DFT-r2SCAN predicts that chalcopyrite cadmium germanium phosphide (I-42d) ((110) plane strained biaxially by +0.8%) has a median of the optical transition energies of 4.014 eV, an E_strained − E_unstrained of 1.215 meV atom⁻¹ and a direction-averaged in-plane stress σip (positive for tension) of 1.143 GPa. DFT-PBEsol predicts that Ca3Ga2O6 (I4/mmm) (-2% uniaxial strain along [100]) has a median of the optical transition energies of 8.182 eV, an E_strained − E_unstrained of 0.378 meV atom⁻¹ and a σ (uniaxial, tension positive) of -0.477 GPa. DFT-r2SCAN gives CdMg4O6Zn (C2) a median of the optical transition energies of 10.45 eV. rev-vdW-DF2 predicts that Cl2OSe (P21/m) (P = 0.5 GPa) has a median of the optical transition energies of 4.691 eV. mTASK predicts that AgCdCsTe2 (I-4m2) has a median of the optical transition energies of 6.136 eV. SOGGA11 gives selenium trioxide (P-421c) a median of the optical transition energies of 7.510 eV. DFT-r2SCAN gives C6GeSi3 (Cm) (+1.2% strain applied along the [100] axis) a median of the optical transition energies of 7.343 eV, an E_strained − E_unstrained of 2.455 meV atom⁻¹ and a σ (uniaxial, tension positive) of 6.667 GPa. DFT-r2SCAN predicts that La2O6PbSr (R-3) (cell parameters taken from CaLa2PbO6) has a median of the optical transition energies of 8.368 eV. HLE16 gives BeMgS4Zn2 (I-42m) a median of the optical transition energies of 7.967 eV. DFT-HSE06 gives Sr2AlTaO6 (P4/mmm) (P4/mmm order with 33% unlike pairs) a median of the optical transition energies of 11.11 eV and an energy relative to the ordered Fm-3m structure of 55.53 meV atom⁻¹. PBE0 predicts that AgAlGeS4 (I-4) has a median of the optical transition energies of 8.329 eV. DFT-r2SCAN gives Al4As3B2N2P (P1) (P = 5 GPa) a median of the optical transition energies of 5.469 eV.